Simulation summary

Cd5SSe4 (I-4m2, tetragonal), (100) face, t_film = 4.3 Å by r2SCAN+rVV10 => conduction band minimum below the vacuum level 3.73 eV
low cristobalite (silicon(IV) oxide), (001) face, t_film = 10.6 Å by r2SCAN => conduction band minimum below the vacuum level 4.00 eV [observed: SiO2 (amorphous): electron affinity = 0.9 eV (298 K)]
Cr3C2 (R-3c), (0001) surface, 6.8 Å film by HSE06 => conduction band minimum below the vacuum level 5.89 eV
CdZn3Te4 (R3m), (11-20) surface, 4.4 Å film by r2SCAN => conduction band minimum below the vacuum level 2.94 eV